{"formula": "SnCdAg2Se3Te", "sg": "Amm2", "xc": "B1WC", "remark": "doubtful: it includes the strain energy of another functional's geometry", "E − E(Cm ordering) [meV/atom]": 36.93}
{"formula": "Ca4As2HBr", "sg": "R-3m", "case": "40% unlike-species pairs, R-3m ordering", "xc": "r2SCAN", "cell length a [Å]": 4.303, "c-axis lattice parameter [Å]": 38.30, "theoretical density [g cm⁻³]": 3.173, "mean distance to the closest neighbouring atom [Å]": 2.914}
{"formula": "C5H8BrIN2OSe", "sg": "P-1", "xc": "HSE06+D3(BJ)", "average volume per atom [Å³ per atom]": 13.1}
{"formula": "Bi4SSeTe4", "sg": "Cm", "xc": "HSE06+D3(BJ)", "remark": "doubtful: it includes the strain energy of another functional's geometry", "enthalpy of formation [eV/atom]": -0.28}
{"formula": "Lu2Ni4InSi3", "sg": "P-4m2", "xc": "SevenNet-l3i5 (machine-learned potential)", "enthalpy of formation [eV/atom]": -0.67}
{"formula": "Ca4Sb2S", "sg": "I-42d", "case": "+1% (001) biaxial strain, out-of-plane dimension fixed", "xc": "HSE12s", "computed electronic band gap [eV]": 1.75}
{"formula": "Ga3K2", "sg": "I4/mmm", "xc": "r²SCAN+D3(BJ)-ATM", "enthalpy of formation [eV/atom]": -0.24}
{"formula": "NbRb3O4", "sg": "I-42m", "xc": "vdW-DF-C09", "electron effective mass m* [m_0]": 0.56}